Computed values

AlAs₃In₃P (space group #6), neutral native indium interstitial (Inᵢ), pure-element reservoirs, 32-atom supercell | HSE06 (remark: doubtful: it includes the strain energy of another functional's geometry) | formation energy: 3.8 eV
C₂SbSnZr₄ (space group #187), neutral zirconium vacancy (VZr) (site 2 of 2), pure-element reservoirs, 32-atom supercell | PET-OMat-S (machine-learned potential) | formation energy: 4.2 eV
Ca₂Pd₃Zn (space group #166), neutral calcium vacancy (VCa), pure-element reservoirs, 24-atom supercell | r2SCAN | formation energy: 1.4 eV
InGaAl2P4 (space group I-4), neutral P vacancy, 32-atom cell, from the pure elements | r²SCAN+D3(BJ) | formation energy: 3.8 eV
CaAg6In6 (space group C2/m), neutral In vacancy (site 2 of 3), 26-atom cell, from the pure elements | HSE06 (remark: doubtful: it includes the strain energy of another functional's geometry) | formation energy: 1.0 eV
Ag₆MgY (space group #12), neutral yttrium vacancy (VY), pure-element reservoirs, 32-atom supercell | LDA (remark: doubtful: it includes the strain energy of another functional's geometry) | formation energy: 3.3 eV
AuBa₅Pd₂ (space group #69), neutral gold vacancy (VAu), pure-element reservoirs, 32-atom supercell | MACE-MPA-0 (machine-learned potential) | formation energy: 1.7 eV
La₆P₂S₃Si (space group #12), neutral native silicon interstitial (Siᵢ), pure-element reservoirs, 36-atom supercell | LDA (remark: doubtful: it includes the strain energy of another functional's geometry) | formation energy: 0.9 eV
Mg2Y2Cu (space group C2/c), neutral Cu-on-Y antisite, 30-atom cell, from the pure elements | AM05 (remark: doubtful: it includes the strain energy of another functional's geometry) | formation energy: 1.2 eV
CdS₇Zn₆ (space group #5), neutral sulfur vacancy (VS) (site 1 of 4), pure-element reservoirs, 28-atom supercell | MACE-MPA-0 (machine-learned potential) | formation energy: 3.3 eV
Bi₂Se₃ (space group #167), neutral oxygen in an interstitial position (Oᵢ), 30-atom simulation cell, Se-rich chemical potentials | MS0 (remark: doubtful: it includes the strain energy of another functional's geometry) | formation energy: -0.5 eV
Ca₃Zn (space group #63), neutral calcium vacancy (VCa) (6-fold site), 24-atom simulation cell, Ca-rich chemical potentials | r2SCAN | formation energy: 1.5 eV